Computed values

[r2SCAN meta-GGA] tetragonal Pd4Zn2SnGe (P4/mmm, #123): density of states within about 0.4 eV of the Fermi level = 0.362 states/eV per atom